{"compound": "HgAlInTe₂Se₂", "space_group": "C2, No. 5", "method": "PBE", "⟨d_NN⟩ (Te site, 3-fold coordination) [Å]": 2.777}
{"compound": "SnTeSe", "space_group": "Cm, No. 8", "method": "PBEsol", "⟨d_NN⟩ (Te site, 3-fold coordination) [Å]": 2.961}